First-principles data

The reaction Si2Cl6 → Si(SiCl3)Cl2* + Cl* at a full inhibitor layer of (dimethylamino)trimethylsilane (bound by SiMe3(NMe2) → SiC5H14N* + ½ H2; 2.0 per nm²) on bare (110) face of tungsten (cell footprint 1.48 nm², gas pressure set to 10 Pa) was studied in transition-state theory on optB88-vdW//r2SCAN+rVV10 (remark: not checked against measurements; from a constrained structure, not a true saddle; other bonds change too; the inhibitors move aside, over an unknown barrier; the top may be a constrained point on the way into the layer; with estimated vibrations), where its log10(net TOF / s⁻¹) at 250 °C, without competing reactions equals -4.3, its log10(net TOF / s⁻¹) at 400 °C, without competing reactions equals -3.4 and its log10(net TOF / s⁻¹) at 550 °C, without competing reactions equals -2.8.
Within transition-state theory on optB88-vdW//r2SCAN+rVV10, Mo(CO)6 adsorbed on a full inhibitor layer of 2,2,6,6-tetramethyl-3,5-heptanedione (enol) (bound by Hthd → C11H19O2* + ½ H2; 1.7 per nm²) on bare TiN(100) slab (1.78 nm² supercell) (remark: not checked against measurements; its electronic state is in doubt; with estimated vibrations) is found to have an Arrhenius E$_{des}$ for intact molecular desorption at 250 °C of 0.53 eV, a log10[k$_{des}$,mol (s⁻¹)] at 150 °C of 10.0, a log10[k$_{des}$,mol (s⁻¹)] at 250 °C of 11.3 and a log10[k$_{des}$,mol (s⁻¹)] at 350 °C of 12.1.
Within r2SCAN+rVV10, the reaction [C6H6N]* + InMe3 → Me* + [C6H6N]InMe2 (InMe3 = trimethylindium) at a full inhibitor layer of aniline (bound by aniline + OH* → C6H6N* + H2O; 4.2 per nm²) on OH-terminated amorphous HfO$_2$ (6.7 OH nm⁻²) (1.19 nm² supercell) (remark: not checked against measurements; one patch of a glass that a learned potential made) is found to have a transition-state energy referenced to the reactants at infinite separation of 1.06 eV, a transition-state energy relative to the adsorbed state of 1.72 eV, a reaction energy before product desorption, relative to the separated reactants of -0.23 eV and a reaction energy between isolated reactants and isolated products of 0.81 eV.
The reaction O-H* + NiCp2 → O-Ni(C5H5)* + CpH (NiCp2 = bis(cyclopentadienyl)nickel) on methylated amorphous SiO2 (a model of SiOCH), with 2.8 Si-CH3 and 1.4 OH per nm² (1.45 nm² cell, gas at 10 Pa) was studied in transition-state theory on rev-vdW-DF2//r2SCAN+rVV10 (remark: not checked against measurements; its electronic state is in doubt; one patch of a glass that a learned potential made; the slab may have a lower form), where its Arrhenius activation energy for desorption of the gaseous product at 250 °C equals 0.42 eV and its log10 of the desorption rate constant of the gaseous product in s⁻¹ at 250 °C equals 12.8.
Within transition-state theory on rev-vdW-DF2//r2SCAN+rVV10, the reaction C2H5S2* → C2H4 + HS* + S* at a full inhibitor layer of 1,2-ethanedithiol (bound by ethanedithiol → C2H5S2* + ½ H2; 3.2 per nm²) on bare Ru(0001) (1.57 nm² cell) (remark: r2SCAN+rVV10 missed its lab check on layers' densities and losses; faster ways of decomposing weren't searched; other bonds change too; the product can fall back, so it assumes a further step that takes 1 s; the products may lie far above their lowest places; with estimated vibrations) is found to have a log10(net TOF / s⁻¹) at 150 °C, without competing reactions of 12.2, a log10(net TOF / s⁻¹) at 250 °C, without competing reactions of 12.4, a log10(net TOF / s⁻¹) at 350 °C, without competing reactions of 12.1 and a log10(net TOF / s⁻¹) at 450 °C, without competing reactions of 10.6.
Within r2SCAN+rVV10, the reaction Ru(tmm)(CO)3 → Ru(tmm)(CO)2* + CO* (Ru(tmm)(CO)3 = tricarbonyl(trimethylenemethane)ruthenium) on bare (110) face of copper (1.08 nm² supercell) (remark: this method missed its lab check on barriers; a higher saddle may lie on the way) is found to have a transition-state energy referenced to the reactants at infinite separation of -2.05 eV.